Q: What does r2SCAN+U give for tetragonal lanthanum cerium aluminum oxide (LaCeAl2O6) [P4/mmm, No. 123]?
A: The me* in the ab plane is 13 m_0.

Q: What does r2SCAN give for tetragonal holmium silver sulfide (HoAgS2) [P41212, No. 92]?
A: The me* in the ab plane is 0.62 m_0 and the electron m* (∥ c) is 0.59 m_0.

Q: What does r2SCAN+rVV10 give for monoclinic C10H12N8O4 [C2/c, No. 15]?
A: The electron mass parallel to the b-axis is 4.2 m_0.

Q: What does r2SCAN give for hexagonal KCaP3O9 [P-6c2, No. 188]?
A: The me* in the ab plane is 0.53 m_0 and the electron m* (∥ c) is 0.59 m_0.

Task: estimate the r2SCAN result for tetragonal Ba2Ag2CoO2Se2 [I4/mmm, No. 139].
Answer: me* in the ab plane 0.71 m_0 and electron m* (∥ c) 0.52 m_0

Task: estimate the r2SCAN result for KInMo2O8 [Pnma].
Answer: electron mass parallel to the b-axis 1.6 m_0, electron m* (∥ c) 17 m_0 and electron effective mass along [100] 20 m_0

Task: estimate the r2SCAN result for tetragonal YIn(AsO4)2 [I-4m2, No. 119].
Answer: me* in the ab plane 0.39 m_0 and electron m* (∥ c) 0.36 m_0

Task: estimate the r2SCAN result for monoclinic sodium calcium rhenium oxide (Na3Ca2ReO6) [C2/m, No. 12].
Answer: electron mass parallel to the b-axis 16 m_0 and effective electron mass at 6° to the ab-plane normal 17 m_0

Task: estimate the r2SCAN result for orthorhombic lead cadmium oxide (PbCdO3) [Pnma, No. 62].
Answer: electron mass parallel to the b-axis 0.11 m_0, electron m* (∥ c) 0.14 m_0 and electron effective mass along [100] 0.16 m_0

Q: What does r2SCAN give for tetragonal barium hafnium niobium oxide (Ba3HfNb4O15) [P4bm, No. 100]?
A: The me* in the ab plane is 4.0 m_0 and the electron m* (∥ c) is 0.55 m_0.

Q: What does r2SCAN give for orthorhombic CmVS3 [Pnma, No. 62]?
A: The electron mass parallel to the b-axis is 0.79 m_0, the electron effective mass along [100] is 0.83 m_0 and the electron m* (∥ c) is 0.93 m_0.

Q: What does r2SCAN+rVV10 give for monoclinic C8H6BrNS2 [P21, No. 4]?
A: The electron mass parallel to the b-axis is 3.3 m_0 and the electron m* (∥ c) is 11 m_0.